At the AM05 level, Al1 In2 Sc1 (I-4m2) shows a DOS within ~0.2 eV of E_F of 0.563 states/eV per atom and a Fermi-surface average of v_F of 6.443 10⁵ m/s.
According to SevenNet-0+D3(BJ) (machine-learned potential), Ca1 Mg1 O6 Sr1 Te1 (Cm) has a heat of formation of -2.5 eV atom⁻¹.